First-principles data

r²SCAN gives a Ga atom (bonded to 4 O; 3.98 Å from the defect) at an O vacancy holding one H (charge +1; as H on metal; the missing O was bonded to 1 In, 1 Ga and 1 Zn; nearest metals Zn at 1.9 Å, In at 2.1 Å, Ga at 2.7 Å, Zn at 3.4 Å and Zn at 3.4 Å) in a-InGaZnO<sub>4</sub> at a low density of 5.53 g/cm³ (remark: not checked against measurements; a learned potential made the glass; includes a lasting rearrangement of the glass; without the cell's charged background, about 0.2 eV higher per unit of positive charge; with the core hole its sign may differ) a Ga 1s XPS binding energy shift (initial-state approximation) referenced to the mean of all Ga sites in the defect-free film of -0.25 eV and an initial-state Ga 1s core-level binding energy shift relative to the same atom in the defect-free structure of -0.10 eV.